DFT results

Compound	Symmetry	System	Functional	Remark	Result
C16H24Cl2N2O4	No. 2	+2% (001) biaxial strain, out-of-plane dimension fixed	r2SCAN+D3(BJ)-ATM	-	energy relative to the unstrained structure 0.661 meV per atom; mean biaxial stress (tension positive) 0.564 GPa
In3Ru	No. 136	+1% biaxial strain parallel to (110)	GGA-PBEsol	-	energy relative to the unstrained structure 2.326 meV per atom; mean biaxial stress (tension positive) 1.716 GPa
Hf2SSe3	P3m1	-2% biaxial strain in the (0001) plane	PET-OMat-S+D3(BJ) (machine-learned potential)	-	energy relative to the unstrained structure 8.335 meV per atom; mean biaxial stress (tension positive) -2.850 GPa
Co4Ir2MoTa	No. 65	under uniaxial strain of +0.75% in the [001] direction	PET-OMat-S (machine-learned potential)	-	energy relative to the unstrained structure 0.562 meV per atom; applied uniaxial stress (σ > 0 for tension) 1.866 GPa
Sn3Sc3Si2	No. 189	sheared by +3.6% between the [1-100] and [11-20] axes	PET-OMat-S (machine-learned potential)	-	energy relative to the unstrained structure 2.148 meV per atom; σ_shear 0.853 GPa
Hf3Y4	No. 139	+1% biaxial strain parallel to (001)	PET-OMat-S (machine-learned potential)	-	energy relative to the unstrained structure 1.028 meV per atom; mean biaxial stress (tension positive) 0.597 GPa
parawollastonite-type cadmium metasilicate	-	uniaxially strained by +2% along [010], zero transverse strain	GGA-PBEsol	-	energy relative to the unstrained structure 3.204 meV per atom; applied uniaxial stress (σ > 0 for tension) 3.850 GPa
TeSe	No. 1	under uniaxial strain of +1% in the [100] direction	rev-vdW-DF2	doubtful: it relaxed to a cell whose proportions differ from the given one's by over 8%	energy relative to the unstrained structure 0.200 meV per atom; applied uniaxial stress (σ > 0 for tension) 0.254 GPa
AlGa6As6Sb	No. 160	-1.5% biaxial strain parallel to (11-20)	r2SCAN meta-GGA	-	energy relative to the unstrained structure 5.374 meV per atom; mean biaxial stress (tension positive) -2.378 GPa
ZrAs2O6F2	P-3m1	-2.4% uniaxial strain along [0001]	SevenNet-0+D3(BJ) (machine-learned potential)	-	energy relative to the unstrained structure 0.513 meV per atom; applied uniaxial stress (σ > 0 for tension) -0.386 GPa
ordered Hg0.25Zn0.75S0.75Te0.25	No. 160	-1.6% biaxial strain parallel to (0001)	GGA-PBEsol	-	energy relative to the unstrained structure 4.160 meV per atom; mean biaxial stress (tension positive) -1.615 GPa
bcc Fe	Im-3m	+3% biaxial strain in the (110) plane	EAM (force field)	-	energy relative to the unstrained structure 21.21 meV per atom; mean biaxial stress (tension positive) 9.013 GPa
NbTe4 (niobium tetratelluride)	No. 124	-0.75% biaxial strain parallel to (100)	GGA-PBEsol	-	energy relative to the unstrained structure 0.573 meV per atom; mean biaxial stress (tension positive) -0.604 GPa
SnTi2Ca2O8	No. 12	uniaxially strained by +3% along [001], zero transverse strain	GGA-PBEsol	doubtful: two programs disagree under PBEsol	energy relative to the unstrained structure 8.753 meV per atom
Y4CoNi3Sn2	Cm	-1.5% biaxial strain in the (010) plane, other dimensions held	PET-MAD-S 1.6 (machine-learned potential)	-	energy relative to the unstrained structure 5.555 meV per atom; mean biaxial stress (tension positive) -3.017 GPa
Y3La3P2As4	No. 5	under uniaxial strain of -1.5% in the [010] direction	SevenNet-0 (machine-learned potential)	-	energy relative to the unstrained structure 1.398 meV per atom; applied uniaxial stress (σ > 0 for tension) -1.113 GPa
ZrTe5	Cmcm	-1.5% uniaxial strain along [001]	PET-MAD-S 1.6+D3(BJ) (machine-learned potential)	-	energy relative to the unstrained structure 1.190 meV per atom; applied uniaxial stress (σ > 0 for tension) -0.780 GPa
TiSiO4 (titanium orthosilicate)	No. 88	under uniaxial strain of +3% in the [110] direction	r2SCAN meta-GGA	-	energy relative to the unstrained structure 7.736 meV per atom; applied uniaxial stress (σ > 0 for tension) 9.434 GPa
chalcopyrite copper gallium disulfide	-	-1.2% biaxial strain parallel to (110)	PET-OMAD-S (machine-learned potential)	-	energy relative to the unstrained structure 2.476 meV per atom; mean biaxial stress (tension positive) -1.830 GPa
Al2Pt2CoCrTi2	No. 47	under uniaxial strain of +1.5% in the [100] direction	PET-OMat-S (machine-learned potential)	-	energy relative to the unstrained structure 2.078 meV per atom; applied uniaxial stress (σ > 0 for tension) 3.134 GPa
PdCsO6Br	No. 149	+2.25% biaxial strain parallel to (11-20)	GGA-PBEsol	-	energy relative to the unstrained structure 4.657 meV per atom; mean biaxial stress (tension positive) 2.082 GPa
pyrochlore lanthanum stannate	-	uniaxially strained by +3% along [110], zero transverse strain	PET-OMAD-S (machine-learned potential)	-	energy relative to the unstrained structure 8.154 meV per atom; applied uniaxial stress (σ > 0 for tension) 5.505 GPa
Sn3CoBa	No. 107	sheared by +2.4% between the [110] and [001] axes	SevenNet-l3i5 (machine-learned potential)	-	energy relative to the unstrained structure 0.635 meV per atom; σ_shear 0.326 GPa
bismuth-IV	-	-2.25% biaxial strain parallel to (010)	GGA-PBEsol	doubtful	energy relative to the unstrained structure 8.264 meV per atom
AuSr2AsO6	No. 12	+1.5% biaxial strain parallel to (010)	MACE-MPA-0 (machine-learned potential)	-	energy relative to the unstrained structure 3.257 meV per atom; mean biaxial stress (tension positive) 2.475 GPa
Mg3VNi4	R-3m	-2.4% uniaxial strain along [11-20], other dimensions held	SevenNet-l3i5 (machine-learned potential)	-	energy relative to the unstrained structure 4.537 meV per atom; applied uniaxial stress (σ > 0 for tension) -4.528 GPa
D019 Fe3Ge	-	-1.2% biaxial strain parallel to (0001)	GGA-PBEsol	doubtful	energy relative to the unstrained structure 4.815 meV per atom
Al8Pt4IrCo	No. 12	-2.4% (010) biaxial strain, out-of-plane dimension fixed	PET-OMAD-S (machine-learned potential)	-	energy relative to the unstrained structure 22.32 meV per atom; mean biaxial stress (tension positive) -10.69 GPa
SnGe4Si7	No. 8	-3% biaxial strain parallel to (010)	GGA-PBEsol	-	energy relative to the unstrained structure 22.47 meV per atom; mean biaxial stress (tension positive) -5.406 GPa
ZnSr3	No. 123	+3% biaxial strain parallel to (001)	PET-MAD-S 1.6 (machine-learned potential)	-	energy relative to the unstrained structure 7.172 meV per atom; mean biaxial stress (tension positive) 0.807 GPa
ZrCo5NiGe6	Cmm2	-2% biaxial strain in the (010) plane	r2SCAN meta-GGA	doubtful: two programs disagree under PBEsol	energy relative to the unstrained structure -4.721 meV per atom
HfZr3P4	P-3m1	+1.12% shear strain between [11-20] and [1-100]	PET-MAD-S 1.6 (machine-learned potential)	-	energy relative to the unstrained structure 0.350 meV per atom; σ_shear 0.620 GPa